First-principles data

With PBEsol, we obtain for tetragonal Ta$_2$Nb$_5$ (I4/mmm, tetragonal) an atomic volume of 18 Å³ per atom.

With SevenNet-l3i5 (machine-learned potential), we obtain for $\mathrm{V_{F}}^{0}$ (site 2 of 2) in post-perovskite NaZnF$_3$ (30-atom cell, from the pure elements) an energy of formation of 4.5 eV.

With r²SCAN, we obtain for $\mathrm{Ge_{Ta}}$ in trigonal TaSi$_2$ (P3$_1$12, trigonal) (1 in 9) (remark: doubtful: the average over energy may be far from the value at the Fermi level itself, and can even change the other way) an average DOS within approximately ±0.4 eV of the Fermi level of 0.279 states/eV per atom.

With HSE06, we obtain for $\mathrm{Au_{Pb}}$ (next to 5 Se and 1 Te) in orthorhombic Pb$_5$Se$_2$Te$_3$ (Fmmm, orthorhombic) (1 in 15) a calculated widest DOS gap near the Fermi level E$_F$ of 0.924 eV and a calculated energy gap between occupied and unoccupied states of 0.000 eV.

Calculations on $\mathrm{O_{N}}$ (site 2 of 3) in hexagonal Nb$_6$CN$_5$ (P$\bar{6}$m2, hexagonal) (1 in 20) with r²SCAN yield a substitutional energy of -1.6 eV.

With PBEsol, we obtain for Ca2Mg10AlGa3 (C2) an atomic volume of 23 Å³ per atom.

Calculations on $\mathrm{Bi_{Ti}}$ (next to 2 C and 4 N) in orthorhombic TiHfCN (Pmm2, orthorhombic) (1 in 8) with HSE06 yield an average DOS within approximately ±0.4 eV of the Fermi level of 0.176 states/eV per atom.

With PBEsol, we obtain for orthorhombic WMo (Amm2, orthorhombic) an average DOS within approximately ±0.4 eV of the Fermi level of 0.592 states/eV per atom.

Calculations on $\mathrm{Zn_{In}}$ in tetragonal InAlBi$_2$ (I$\bar{4}$2d, tetragonal) (1 in 8) with MS2 yield a calculated energy gap between occupied and unoccupied states of 0.000 eV.

With HSE06, we obtain for $\mathrm{Ag_{Ga}}^{0}$ in rhombohedral Ba$_4$Ag$_2$Ga (R$\bar{3}$m, rhombohedral) (28-atom cell, from the pure elements) (remark: doubtful: it includes the strain energy of another functional's geometry) an energy of formation of 0.4 eV.

With rVV10, we obtain for a two-dimensional (2D) nanosheet of rhombohedral NiTe (R3m, rhombohedral) (3 layers) a cleaving energy of 0.6 J/m².

Calculations on the (11$\bar{2}$0) facet of hexagonal BaPdP (P$\bar{6}$m2, hexagonal) (4.2 Å film) with optB88-vdW (remark: doubtful) yield an average DOS within approximately ±0.2 eV of the Fermi level of 1.014 states/eV per atom.

Calculations on $\mathrm{V_{Li}}^{0}$ in monoclinic LiMgFeO$_3$ (C2, monoclinic) (36-atom cell) with r²SCAN+rVV10 yield a total magnetic moment per cell of 1 Bohr magnetons and a highest spin moment of any atom of 3.971 Bohr magnetons.

With PBEsol, we obtain for monoclinic Pd$_5$Cu$_2$Sb (C2/m, monoclinic) an average DOS within approximately ±0.4 eV of the Fermi level of 0.428 states/eV per atom.

Calculations on $\mathrm{Sb_{Au}}^{0}$ (next to 5 In and 3 Sb) in monoclinic Au$_4$In$_3$Sn$_3$Sb$_2$ (Cm, monoclinic) (36-atom cell, from the pure elements) with mBEEF (remark: doubtful: it includes the strain energy of another functional's geometry) yield an energy of formation of 1.4 eV.

Calculations on Ru substituting for In (11-fold site) in Ni2In3 (P-3m1) (1 in 18) with r²SCAN yield a unit cell dimension a of 4.364 Å, a lattice constant c of 5.262 Å, an average distance from the dopant site to its 11 nearest neighbors of 2.788 Å and a volumetric strain based on volume per atom of -1.348 %.

Calculations on cubic Ti$_8$Mo$_4$Ni$_3$Rh (Pm$\bar{3}$m, cubic) with MS-PBEl (remark: doubtful: it includes the strain energy of another functional's geometry) yield a formation energy from the elements of -0.4 eV atom⁻¹.

With sX-LDA, we obtain for the (010) facet of orthorhombic MgZn$_2$S$_3$ (Imm2, orthorhombic) (17.4 Å film) a calculated E$_g$^dir of 3.357 eV.

Calculations on $\mathrm{V_{Ca}}^{0}$ in orthorhombic CaAu (Cmcm, orthorhombic) (24-atom cell, Au-rich) with r²SCAN+D3(BJ)-ATM+SOC (remark: doubtful: it includes the strain energy of another functional's geometry) yield an energy of formation of 1.0 eV.

Calculations on Pt4Al5In (Cm) with HSE06 yield a calculated E$_{gap}$ of 0.0 eV.

With TASK, we obtain for tetragonal TiPd$_5$Si (P4/mmm, tetragonal) an average DOS within approximately ±0.4 eV of the Fermi level of 0.520 states/eV per atom.

With optPBE-vdW, we obtain for the (11$\bar{2}$0) facet of hexagonal La$_2$Pd$_2$SiAs (P$\bar{6}$m2, hexagonal) (6.4 Å film) (remark: doubtful: it includes the strain energy of another functional's geometry) an E$_{surf}$ of 1.3 J/m².

With HSE06, we obtain for tetragonal Au$_4$In$_2$SnSb (I4/mmm, tetragonal) a calculated E$_{gap}$ of 0.0 eV.

Calculations on the (11$\bar{2}$0) facet of hexagonal Al$_2$C (P6$_3$/mmc, hexagonal) (9.3 Å film) with MS-B86bl yield an E$_{vac}$ − E$_{CBM}$ of 4.0 eV.